With VASP (PBEsol, Makov-Payne), we obtain for vacant triply coordinated oxygen site next to one Sn and one La atom in HfO$_{2}$ with Δμ(O) set to −1 eV a depth of the first electron of 1.61 eV, a relaxation energy of the first electron of 1.33 eV, a correlation energy U of -0.411 eV and a binding energy of 1.90 eV.